First-principles data

When the reaction [C2H3O2]* + Mo(C6H6)2 → [C2H3O2]Mo(C6H6)* + C6H6 at a full inhibitor layer of acetic acid (bound by AcOH → C2H3O2* + ½ H2; 5.6 per nm²), less one molecule per cell, on bare TiN(100) surface (1.78 nm² cell, gas at 10 Pa) is calculated with transition-state theory on rev-vdW-DF2//r²SCAN+rVV10 (remark: not checked against measurements; from a constrained structure, not a true saddle; with estimated vibrations), the Arrhenius activation energy of the reaction from the adsorbed state at 250 °C is 3.53 eV and the common logarithm of the forward reaction rate coefficient (per second, from the adsorbed state) at 250 °C is -21.3.